Nd2O3(0001)/Ag2SiS3(10-1) junction | r²SCAN+rVV10 | W_sep 0.38 J/m2 | shortest nearest-neighbour distance across the interface 2.22 Å | potential step due to the interface dipole 0.23 eV
ZnGeP2(110)/CeO2(110) junction | r²SCAN+rVV10 | W_sep 1.40 J/m2 | shortest nearest-neighbour distance across the interface 1.82 Å | potential step due to the interface dipole 2.19 eV
Re(10-11)/ZnSiAs2(110) junction | r²SCAN+rVV10 (remark: this method failed a lab check: work of separation) | W_sep 3.63 J/m2
MgF2(110)/CdZnTe2(100) [zincblende (110)] junction | r²SCAN+rVV10 | W_sep 0.60 J/m2 | shortest nearest-neighbour distance across the interface 2.38 Å | potential step due to the interface dipole 0.37 eV
Ba2ZrO4(001)/ZnIn2Te4(100) junction | r²SCAN+rVV10 | W_sep 0.35 J/m2 | shortest nearest-neighbour distance across the interface 2.15 Å | potential step due to the interface dipole -2.28 eV
Pnma TiSi(001) on I4/mcm FeSn2(100) | r²SCAN+rVV10 | W_sep 3.04 J/m2 | shortest nearest-neighbour distance across the interface 2.37 Å | work function difference (TiSi minus FeSn2) 0.04 eV
Fd-3m TiW(100) [bcc (100)] on Fm-3m Pb(100) | r²SCAN+rVV10 | W_sep 2.36 J/m2 | shortest nearest-neighbour distance across the interface 2.87 Å | work function difference (TiW minus Pb) 0.06 eV
ZrSe3(001)/La2Zr2O7(110) junction | r²SCAN+rVV10 | W_sep 0.28 J/m2 | shortest nearest-neighbour distance across the interface 3.07 Å | potential step due to the interface dipole -0.19 eV
I4/mcm KN3(100) on R-3m Al4C3(0001) | r²SCAN+rVV10 | W_sep 0.41 J/m2 | shortest nearest-neighbour distance across the interface 2.18 Å | potential step due to the interface dipole -1.04 eV
AgInS2(103)/AgAlSe2(103) junction, fit 4 | r²SCAN+rVV10 | W_sep 1.50 J/m2 | smallest atom-to-atom distance between the two slabs 2.26 Å | interface dipole barrier -0.55 eV
R-3m Sr3P2O8(01-12) on Cmce BaSiN2(010) | r²SCAN+rVV10 | W_sep 0.79 J/m2 | shortest nearest-neighbour distance across the interface 2.56 Å | potential step due to the interface dipole 0.68 eV
Sn(100) coating on ZnAl2O4(001) (spinel structure) | r²SCAN+rVV10 (remark: this method failed a lab check: a work of adhesion's change between two substrates) | W_sep 0.45 J/m2 | W_adh (upper limit 2 × metal surface energy) 0.45 J/m2 | Young's contact angle 104 degrees
Bi(0001) coating on O-terminated PdCoO2(0001) (delafossite structure) | r²SCAN+rVV10 (remark: this method failed its lab check) | W_sep 1.60 J/m2 | W_adh (upper limit 2 × metal surface energy) 0.62 J/m2 | Young's contact angle 0 degrees
MgSiAs2(100)/CsS(011) junction | r²SCAN+rVV10 | W_sep 0.81 J/m2 | shortest nearest-neighbour distance across the interface 2.05 Å | potential step due to the interface dipole 2.15 eV
Li3N(10-10)/tetragonal ZrO2(100) junction | r²SCAN+rVV10 | W_sep 1.75 J/m2 | shortest nearest-neighbour distance across the interface 1.74 Å | potential step due to the interface dipole -1.56 eV
P6/mmm YGa2(10-11) on Fm-3m CaSe(100) | r²SCAN+rVV10 (remark: this method failed a lab check: work of separation) | W_sep 0.66 J/m2